compound, symmetry, system, functional, remark, result
MnCuGa, #194, -, r2SCAN, -, V/N 13.6 Å³ per atom
HfTi3CN, Amm2, -, SOGGA, -, "near-Fermi-level density of states (DOS, window half-width ≈ 0.2 eV) 0.548 states/eV per atom"
VW, #227, -, optPBE-vdW, -, calculated energy gap 0.00 eV
ZrHf2SSe5, #156, at 1 gigapascals, DSH, -, calculated smallest valence-to-conduction band gap at the same k-point 1.799 eV
ZnNi2Ga, #123, -, TM, -, "near-Fermi-level density of states (DOS, window half-width ≈ 0.2 eV) 0.521 states/eV per atom; Fermi-surface average of vF 4.816 10⁵ m/s"
calcium nitride fluoride, #141, -, SCAN, doubtful: it includes the strain energy of another functional's geometry, E_form -2.30 eV/atom
RuIr, #156, -, r2SCAN, -, intrinsic resistivity at 300 K 8.7 μΩ-cm
Sc3HfZr2Ni6, #12, "+2% (001) biaxial strain, out-of-plane dimension fixed", PET-MAD-S 1.6 (machine-learned potential), -, energy relative to the unstrained structure 10.58 meV atom⁻¹; avg. in-plane stress (+ = tension) 4.305 GPa
Mg3Y, #139, -, r2SCAN+SOC, -, "near-Fermi-level density of states (DOS, window half-width ≈ 0.2 eV) 0.577 states/eV per atom"
SrNi2Sb2, #164, -, PET-OMat-S (machine-learned potential), -, E_form -0.39 eV/atom
MgHf2Pt2, #71, -, r2SCAN, -, density ρ 13.75 g/cc; average distance from each atom to its closest neighbor 2.669 Å; cell parameter a 4.357 Å; b 5.546 Å; mean distance between the hafnium site and the 11 closest atoms 3.012 Å
Pb2SnS2Te, #164, uniaxially strained by -1.2% along [0001], r2SCAN, -, energy relative to the unstrained structure 0.644 meV atom⁻¹; axial stress under uniaxial loading (tensile positive) -0.576 GPa
TiN2O6F2, #147, -, r2SCAN+D3(BJ), -, calculated smallest valence-to-conduction band gap at the same k-point 3.007 eV
NaCa2BiO, #123, -, PET-OMAD-S+D3(BJ) (machine-learned potential), -, stiffness matrix element C44 47.38 GPa; ν_VRH 0.183; isotropic aggregate VP 4.724 km s⁻¹; S-wave velocity of the polycrystalline material 2.943 km s⁻¹; elastic-constant Debye temperature TD 354.0 K
Y6SbAs3Se2, #5, -, vdW-DF2, -, "near-Fermi-level density of states (DOS, window half-width ≈ 0.4 eV) 0.352 states/eV per atom"
Zn2HfTiN4, P2/m, -, HSE06, -, calculated energy gap 1.84 eV